According to r2SCAN+rVV10//rev-vdW-DF2, BH2 adsorbed on the (111) face of rhodium with an existing adlayer of 1.3 acac/nm² (1.57 nm² cell, acac: acetylacetonate) (remark: the same calculation in rev-vdW-DF2 missed its lab check on clean surfaces; a bond is so stretched that an adsorbate may be little more than its pieces; the slab's lower magnetic state isn't used; the clean surface's cell may differ in width) has an E_ads − E_ads(clean surface), positive if weaker of 0.00 eV. At the rev-vdW-DF2//r2SCAN+rVV10 level, the etch step NF3(g) → F (on 1 Ru) + NF2 (on 1 Ru) (NF3 breaking its N-F bond) on clean RuAl(110) slab (in-plane supercell area: 1.00 nm2) (remark: not checked against measurements; its electronic state is in doubt; r2SCAN+rVV10's magnetism here may be an artefact) shows an E_ads before reaction (negative = bound) of -0.65 eV and a reaction energy relative to the separated reactants of -2.55 eV. At the transition-state theory on optB88-vdW//r2SCAN+rVV10 level, bis(ethylcyclopentadienyl)ruthenium adsorbed on a full inhibitor layer of 3-hexyne (bound by hexyne + H* → C6H11*; 2.5 per nm²) on OH-terminated amorphous HfO2 (6.7 OH nm⁻²) (1.19 nm² slab cell, gas phase at 10 Pa) (remark: not checked against measurements; one patch of a glass that a learned potential made; with estimated vibrations) shows a log10 of the equilibrium fractional coverage by the intact molecule at 250 °C, ignoring reactions of -5.8. According to r2SCAN ΔSCF on r2SCAN+rVV10 geometries, a C atom (in C3H10NOSi; bonded to 3 H and N; one of 2 alike) of the adsorbed product of the step O-SiMe2(NMe2)* + H2O → O-SiMe(NMe2)(OH)* + CH4 (earlier: SiMe2(NMe2)2 binds at O-H and loses NMe2 as HNMe2) on (101)-oriented α-cristobalite SiO2 with a single-silanol surface concentration of 4.9 × 10¹⁴ cm⁻² (θ = 0.61 nm⁻²) (remark: its lab check passed, but had no case like this; the product may have lower forms) has a C 1s core-level binding energy (CLBE, from the surface's pre-adsorption vacuum level, aligned to one measured peak) of 291.05 eV. According to B2GP-PLYP-D3(BJ)//ωB97X-D3(BJ), the gas-phase dissociative electron attachment e⁻ + CF3C≡CF → CF3⁻ + C2F (parent molecule: tetrafluoropropyne) (remark: not checked against measurements) has a 0 K thermochemical limit for the reaction of 3.75 eV. At the ωB97M-V//PBE0-D3(BJ) level, the gas-phase reaction SnH3(NiPr2) → SnH4 + iPrN=CMe2 (remark: not checked against measurements) shows an enthalpy of activation at 298 K (one step) of 238.9 kJ/mol, a single-step barrier height in Gibbs free energy at 298 K and 1 bar of 240 kJ/mol, a single-step barrier height in Gibbs free energy at 500 K and 1 bar of 240 kJ/mol and a single-step barrier height in Gibbs free energy at 700 K and 1 bar of 239 kJ/mol. At the r2SCAN on r2SCAN+rVV10 geometries level, one N2 molecule in Si36O75H6 model of amorphous SiO2 with a 1:6 OH-to-Si ratio (lowest-energy site in one cell, centered 3.01 Å from the nearest atom of the pristine glass, shortest contact N–O 3.02 Å) (remark: not checked against measurements; the glass is a bond-switching model) shows an energy of solution from the gas phase (negative if energetically favourable) of -0.02 eV. According to r2SCAN+rVV10//rev-vdW-DF2, Ta(CH3O)(NH)* dissociation to Ta(CH3O)N* + H* over ε-TaN(10-11) with N termination (remark: the same calculation in rev-vdW-DF2 missed its lab check) has an activation energy from the adsorbed reactant of 0.80 eV. At the rev-vdW-DF2 level, CH3I adsorbed on Ir(111) shows a vibrational zero-point energy change accompanying adsorption of 0.02 eV, a net atoms-in-molecules (AIM) charge of the adsorbate of 0.29 e, an adsorbate-induced work function change, one adsorbate per 1.03 nm² of -1.09 eV and a maximum harmonic vibrational wavenumber of the adsorbate of 3097 1/cm. According to transition-state theory on r2SCAN+rVV10, (2,4-dimethylpentadienyl)(ethylcyclopentadienyl)ruthenium adsorbed on a full inhibitor layer of acetic acid (bound by AcOH → C2H3O2* + ½ H2; 7.6 per nm²) on bare Ru(0001) (1.57 nm² cell, gas at 10 Pa) (remark: not checked against measurements; with estimated vibrations) has a log10 of the equilibrium fractional coverage by the intact molecule at 250 °C, ignoring reactions of -10.9. According to ωB97M-V//ωB97X-D3(BJ), the gas-phase dissociation Te(iPr)F⁻ → Te(iPr)⁻ + F (remark: not checked against measurements) has a dissociation energy D_0 of 2.84 eV. According to rev-vdW-DF2, CH3CH2I on Ni(111) (remark: this method missed its lab check on binding energies) has a harmonic free energy of adsorption at 10 Pa and 200 °C of 0.11 eV, a harmonic free energy of adsorption at 10 Pa and 300 °C of 0.35 eV and a harmonic free energy of adsorption at 10 Pa and 400 °C of 0.59 eV. According to r2SCAN+rVV10, the reaction Mn* + 2 Cl* + PMe3(g) → Mn vacancy + MnCl2(PMe3)(g) at a top Mn atom (originally bonded to 5 Cl) on MnCl2(10-14) facet (in-plane supercell area: 1.58 nm2) (remark: not checked against measurements) has an energy of the overall reaction per atom removed of 1.65 eV. According to DFT-r2SCAN, NiSi (space group Pnma) (MnP-type structure, axes b < a < c, in tension along [011], other stresses relaxed) has a transverse strain perpendicular to the loading direction and to [100] at 1% tensile strain of -0.3 %, a transverse strain perpendicular to the loading direction and to [100] at 2.5% tensile strain of -0.8 %, a transverse strain perpendicular to the loading direction and to [100] at 5% tensile strain of -1.6 %, a transverse strain perpendicular to the loading direction and to [100] at 6.2% tensile strain of -1.7 % and a transverse strain perpendicular to the loading direction and to [100] at 7.5% tensile strain of -1.9 %. At the HSE06 on r2SCAN geometries level, the (11-20) PSF in cadmium(II) selenide (space group #186) (fault vector 1/2[1-101], fault spacing 31 Å) (remark: not checked against measurements) shows a calculated bandgap of the fault-free crystal of 1.544 eV. According to DFT-r2SCAN, an O atom (bonded to 1 Ga and 2 Zn at 1.79 to 2.02 Å) in a-InGaZnO4 cooled at a rate of 3 × 10¹² K/s (pristine, quenched model 7) (remark: such values missed their lab check; a learned potential made the glass) has a NQCC C_Q for ¹⁷O of 4.77 MHz and an asymmetry η_Q of the quadrupole coupling tensor of 0.37. At the r2SCAN+rVV10 level, the coincidence interface of Cu(111) with two sheets of graphene (cell matching 12:13, misorientation 16.1°, strain on graphene -1.5%/-1.5%) (remark: not checked against measurements; an idealized interface) shows a work of cleaving inside the Cu, leaving its interfacial layer attached of 3.25 J m⁻². According to CCSD(T)//ωB97X-D3(BJ), the gas-phase ion-pair dissociation e⁻ + SiHFI2 → SiFI2⁺ + H⁻ + e⁻ (remark: not checked against measurements) has a 0 K thermochemical limit for the reaction of 10.54 eV. At the LAK on r2SCAN geometries level, an O atom (bonded to 2 In, 1 Ga and 1 Zn at 1.88 to 2.29 Å) in amorphous In-Ga-Zn-O (In:Ga:Zn = 2:1:2) (pristine, quenched model 4) (remark: such values missed their lab check; a learned potential made the glass) shows a NQCC C_Q for ¹⁷O of 2.22 MHz. At the one-shot HSE06 on r2SCAN+rVV10 orbitals and geometries level, a free-standing Hf0.5Zr0.5O2 slab (parent phase: monoclinic P21/c, orientation: (111), cation layers: 5) (alternating planes of hafnium and zirconium, uptake of 6 H2O per 49 Å² cell on each face) (remark: not checked against measurements) shows an energy with respect to the bulk monoclinic (P21/c) phase and isolated H2O at 0 K of -133.3 meV per cation. According to r2SCAN on r2SCAN+rVV10 geometries, the reaction Si-N + HF → Si-F + H-N of one molecule with one Si-N bond in Si-rich hydrogenated amorphous silicon nitride (a-SiN:H, 13 at.% H, Si52N56H16 supercell) (at one 1.79 Å bond picked for a low product, with the attacked Si bonded to 3 N and 1 Si, and the leaving N to 3 Si at angles of 111° and 128° to the bond) (remark: the same calculation in r2SCAN+rVV10 missed its lab check on reaction energies; the glass is a bond-switching model) has an energy change on reaction, starting from the free gas and the gas-free glass (negative when favoured) of -1.75 eV. At the DFT-PBEsol level, the Cu adatom on the mixed Al–Cu termination of C2/m CuAl(100) (ideally cleaved surface, lowest-energy termination, cell angle β = 125°) (remark: the same calculation in r2SCAN missed its lab check on pure metals' adatoms; a lower form of the defect may exist; this ideal face wouldn't be stable in equilibrium) shows a migration energy along [0-10] of 0.26 eV and an activation energy for diffusion along [0-10] (formation + migration), stoichiometric crystal at 300 °C of 1.08 eV. According to rev-vdW-DF2, adsorbed atomic H on Si-terminated CoSi2(111) precovered with 6.3 × 10¹⁴ I atoms/cm² (periodic surface cell of 1.12 square nanometres) (remark: the layer rearranges into a lower form than its reference) has a net atoms-in-molecules (AIM) charge of the adsorbate of -0.30 e, a ΔΦ_ads of -0.05 eV and a maximum harmonic vibrational wavenumber of the adsorbate of 1751 1/cm. According to r2SCAN ΔSCF, a vacancy of In next to interstitial H in bixbyite In2O3 (space group Ia-3) (charge -2, on the In site with 6 O at 2.13 to 2.23 Å, atom: O with 3 In at 2.05 to 2.12 Å, 2.4 Å from the defect) (remark: such values missed their lab check) has an O 1s binding energy shift with respect to the pristine bulk of -1.46 eV, an initial-state component of the oxygen 1s XPS chemical shift, referenced to the defect-free host of -1.56 eV and a core-hole screening component of the oxygen 1s XPS chemical shift vs. the defect-free crystal of 0.10 eV. At the DFT-PBEsol level, the Σ11 (332)[1-10] symmetric tilt grain boundary in bcc Mo (remark: not checked against measurements) shows a work of separation per unit area of 4.91 J m⁻². At the HSE06 on r2SCAN+rVV10 geometries level, an isolated slab of 5 cation layers cleaved from bulk rutile TiO2 (P42/mnm) along the (100) plane (clean slab) (remark: not checked against measurements; the k-mesh can miss a band edge) shows an ionisation potential averaged over the two faces of 8.70 eV, an electron affinity referenced to the mean vacuum level of the two surfaces of 5.03 eV and a calculated bandgap (counting any surface states) of 3.67 eV. According to transition-state theory on r2SCAN+rVV10, the reaction [C5H7O2]* + MoCp2H2 → H* + [C5H7O2]MoH(C5H5)2 (MoCp2H2 = bis(cyclopentadienyl)dihydridomolybdenum) at a full inhibitor layer of acetylacetone (enol) (bound by Hacac + NH2* → C5H7O2* + NH3; 3.4 per nm²), less one molecule per cell, on amorphous Si3N4 surface with 4.3 NH2 nm⁻² and 4.3 NH nm⁻² (1.16 nm² slab cell, gas phase at 10 Pa) (remark: not checked against measurements; a higher saddle may lie on the way; a spectator ligand has slipped on or left its metal; an unconfirmed saddle; its edge-sharing tetrahedra may be unusually reactive; one patch of a glass that a learned potential made; the slab has a lower form; with estimated vibrations) has a lg(A/s⁻¹) for the forward reaction of the adsorbed reactant, T = 250 °C of 11.5 and a log10(k/s⁻¹) from the adsorbed state at 250 °C of -32.8. At the r2SCAN+rVV10//rev-vdW-DF2 level, the reaction Ni(CH3N(CH3)CH2CHN(CH3)CH3)Cl2* → NiCl2* + CH3N(CH3)CH2CHN(CH3)CH3* on Ni-terminated δ-Ni2Si(100) (axes b < a < c) (remark: this method puts whole depositions too far uphill) shows a surface reaction energy ΔE, each adsorbate in its own cell of -0.45 eV. At the DFT-r2SCAN level, an O atom (bonded to 1 In and 2 Ga; 2.42 Å from the defect) at interstitial H (charge -1; as H on metal; nearest metals Zn at 1.6 Å, In at 2.2 Å, Ga at 2.2 Å, Ga at 3.3 Å and Zn at 3.6 Å) in amorphous In-Ga-Zn-O (In:Ga:Zn = 1:2:1) (remark: such values missed their lab check; a learned potential made the glass; usually not the lowest form at this charge; includes a lasting rearrangement of the glass) shows a NQCC C_Q for ¹⁷O of 4.35 MHz and an asymmetry η_Q of the quadrupole coupling tensor of 0.87. According to DFT-r2SCAN, an ordered substitutional alloy with Si occupying 1/8 of the Al sites in aluminium nitride (space group #186) (wurtzite phase, neutral Al7SiN8 cell with P3m1 symmetry, under uniaxial tensile stress in the [0001] direction) (remark: run without spin, though a magnetic state lies lower at the highest stress) has a separation of the aluminum–nitrogen neighbours most extended by the load at 12.5% applied tensile strain of 2.241 Å, a separation of the aluminum–nitrogen neighbours most extended by the load at 13.8% applied tensile strain of 2.341 Å and a separation of the aluminum–nitrogen neighbours most extended by the load at 15% applied tensile strain of 2.495 Å. According to B3LYP-D4/C-PCM, the first intermediate in the aqueous cleavage of the Si-O bond of SiF3-OSi(OH)2F (a cluster model of SiO2) by water (helped by H3PO4) (3 further explicit waters, etchant at 1 mol/L, associative path; at this point: adduct) has a Si-O bond distance (bond to the leaving group) of 1.626 Å. According to r2SCAN+rVV10, the etch step *NbOF2 + *F → NbOF3(g) (the Nb is an adatom, and takes F from the terrace) on Nb(110) with 3.3 F/nm² on the terrace (in-plane supercell area: 1.23 nm2) (remark: not checked against measurements) has a negative of the adsorption energy of the gaseous product in its most stable adsorbed form found of 3.69 eV.